r²SCAN+rVV10 predicts that adsorbed TaF5 on the hydroxylated (-111) surface of monoclinic ZrO2, with 4.5 bridging OH groups per nm² (adsorbed without dissociation, 0.75/nm²) (remark: a bond of the surface opens) has a shortest bond length between an F atom of the adsorbate and an Zr atom of the surface of 2.12 angstrom, a shortest bond length between an Ta atom of the adsorbate and an O atom of the surface of 2.01 angstrom, a shortest H-bond distance r(H···F), surface O-H donor of 1.91 angstrom and a largest-magnitude change in Ta-F bond length on adsorption (signed) of 0.311 angstrom.